Calculated properties

Hf3CN2 (Immm) / SCAN (remark: doubtful: it includes the strain energy of another functional's geometry) / formation energy -1.74 eV per atom
Ir2GaAl (P4/mmm) / BEEF-vdW / elastic constant C13 203.4 GPa / elastic constant C33 234.6 GPa / elastic constant C44 89.56 GPa / Drude plasma energy (mean over directions) 4.574 eV / Drude plasma energy (in the basal plane) 4.637 eV / Drude plasma energy (along c) 4.445 eV
ZrNb3C4 (Pmmm) / PET-OMat-S (machine-learned potential) / lowest optical phonon at the zone centre (negative if imaginary) 92.10 cm⁻¹
LiLaNI (R3m) / r2SCAN meta-GGA / hole mass (harmonic mean over directions) 1.286 m_e